DFT results

Crystal; Symmetry; System; experiment; Method; Result
anatase TiO2; I41/amd; (110) surface, 4.0 Å film; bulk TiO2 (anatase, I41/amd): band gap = 3.2 eV (bulk); PBE; calculated band-gap energy 1.90 eV
HfZr3O8; Pmm2; -; -; PBEsol; "a-axis length 3.579 Å; cell parameter along the b axis 7.156 Å; unit-cell parameter c 5.164 Å"
yttrium orthoaluminate (YAlO3); No. 167; -; YAlO3 (perovskite, Pnma): formation enthalpy = -1813.4 kJ/mol (298 K); LDA; formation enthalpy -3.78 eV/atom
zirconium diphosphide (ZrP2); No. 62; -; -; optB88-vdW; DOS within ~0.4 eV of EF 0.172 states/eV per atom